Computed values

- amorphous SiO₂ with a surface OH density of 4.1 nm⁻², etch step (*O)2Si(OH)2 + H2O(g) + NH3(g) → (*O)Si(OH)3 + *OH + NH3(g) (H2O breaking the Si-O back bond, with NH3 as the proton's relay; once the site has reacted with 1 H2O), Si site, reactant r(Si-O) = 1.61, 1.63, 1.63, 1.63 Å, rupture of the 1.63 Å bond, A_cell = 1.45 nm²: transition-state theory on r²SCAN+rVV10 (remark: this method missed its lab check on barriers; a higher saddle may lie on the way; one patch of a glass that a learned potential made; one site of one small amorphous model; the products lie above the transition state; the surface is metastable, as it has a lower form) log10 of the elementary-step rate constant in s⁻¹ from the adsorbed state at T = 25 °C -6.0, log10 of the elementary-step rate constant in s⁻¹ from the adsorbed state at T = 250 °C 1.8, log10 of the elementary-step rate constant in s⁻¹ from the adsorbed state at T = 600 °C 5.9
- otherwise passivated Si(001)-(2×1):H surface, reaction SnH2* → Sn* + H2(g) (elimination from an adsorbed fragment; the group's H leaves with one of its own H atoms) bridging neighbouring atoms of two dimers in one row (Si and Si), 2.36 nm² surface cell: transition-state theory on r²SCAN+rVV10 (remark: not checked against measurements) base-10 logarithm of the rate constant in s⁻¹ for crossing the activation barrier at 400 °C 2.0, base-10 logarithm of the rate constant in s⁻¹ for crossing the activation barrier at 600 °C 4.7, base-10 logarithm of the rate constant in s⁻¹ for crossing the activation barrier at 800 °C 6.3, base-10 logarithm of the rate constant in s⁻¹ for crossing the activation barrier at 1000 °C 7.5
- otherwise H-covered Si(001) with a (2×1) reconstruction, reaction Ge2H6(g) → GeH3* + GeH3* (dissociative adsorption; GeH3 goes to the Ge atom and GeH3 to the Si atom) at neighbouring atoms of two dimers in one row (bare Si and bare Ge), surface cell area 2.36 nm²: transition-state theory on rev-vdW-DF2//r²SCAN+rVV10 (remark: r2SCAN+rVV10 missed its lab check on barriers) log10 k_ads→TS (k in s⁻¹) at 800 °C 9.6, log10 k_ads→TS (k in s⁻¹) at 1000 °C 10.0